Simulation summary

Task: estimate the r2SCAN ΔSCF on r2SCAN+rVV10 geometries result for a surface Al atom (bonded to 6 O; 1.5 Å below the surface's top heavy atom; one of 5 alike) of hydroxylated α-Al2O3(1-102) surface with 4.1 terminal and 4.1 bridging OH groups per nm² (remark: its calibration, in a metal, may not carry over).
Answer: vacuum-referenced Al 2p3/2 core-level binding energy calibrated against one experimental peak 79.19 eV